With r2SCAN meta-GGA, we obtain for CoPt$_{6}$Zn (#123) a field gradient Vzz (Co) of -3.30 ×10²¹ V/m², a field gradient's asymmetry (Co) of 0.00, a quadrupole coupling size (Co) of 33.5 MHz, a highest NQR line (Co) of 7.18 MHz, a field gradient Vzz (Zn) of 0.33 ×10²¹ V/m² and a field gradient's asymmetry (Zn) of 0.00.
Calculations on Ti$_{2}$NiPtGa$_{2}$ (#187) with r2SCAN meta-GGA yield a shear modulus of 64.6 GPa, a Young's modulus of 171 GPa, a Poisson ratio of 0.32, a density of 9.30 g/cm³, a hydrostatic bulk modulus of 157 GPa and a universal anisotropy index of 0.43.